Calculated properties

According to PBE+D3(BJ), Sn$_{2}$TiS$_{3}$Se$_{3}$ (P3m1, #156) has a volumetric mass density of 5.060 g/cm³, a mean NN distance of 2.576 Å, a unit-cell edge length a of 3.657 Å and an average of the 6 shortest interatomic distances from the Sn site of 2.628 Å.

At the rev-vdW-DF2 level, MoSeTe (R3m, #160) shows a hole eff. mass (directional harmonic avg.) of 1.043 m_e, an arithmetic mean of the Voigt and Reuss shear moduli of 29.91 GPa, a Hill-averaged Young's modulus of 73.43 GPa, an elastic constant C$_{11}$ of 145.9 GPa and an elastic constant C$_{12}$ of 37.69 GPa.